Simulation summary

BaSnZnSb2 in #36
functional: HSE06
volume: 32 Å³/atom

Rb2WO2F4 in #12
functional: r2SCAN
volume: 17 Å³/atom

LaY3In4S12 in #6
functional: r2SCAN+SOC
volume: 22 Å³/atom

Sr3CaF8 in #221
functional: r2SCAN
volume: 15 Å³/atom